Calculated properties

non-spin-polarized r2SCAN+rVV10//rev-vdW-DF2 gives the conversion of adsorbed H2O and adsorbed iodine into adsorbed HI and adsorbed OH on W(110) (remark: the same calculation in rev-vdW-DF2 missed its lab check; these minima needn't be the lowest) a forward reaction barrier relative to the local minimum directly before the TS of 1.067 eV and an ETS − E(local minimum just after the TS) of 0.018 eV.